crystal	system	theory	remark	result
P2O5-SiO2 glass with an atomic ratio Si:P of 8:1 (model composition Si32P4O74)	reaction P=O + HCl → P(Cl)-OH of one molecule with one P=O bond, at one 1.45 Å bond picked as typical, with the attacked P bonded to O at 1.45, O at 1.55, O at 1.55 and O at 1.59 Å, and the double bond's O to 1 P, before the molecule comes	r²SCAN+rVV10	the glass is a bond-switching model	net atomic charge on the attacked P (Bader) 3.78 e; Bader charge of the double-bond O -1.48 e
borophosphosilicate glass with three B and two P to 14 Si (modelled as Si28B6P4O75)	reaction P-O + HCl → P-Cl + H-O of one molecule with one P-O bond, at one 1.56 Å bond picked for a low transition state, with the attacked P bonded to 4 O, and the leaving O to 1 P and 1 Si at an angle of 134° to the bond, before the molecule comes	r²SCAN+rVV10	the glass is a bond-switching model	net atomic charge on the attacked P (Bader) 3.76 e; Bader charge of the leaving oxygen -1.60 e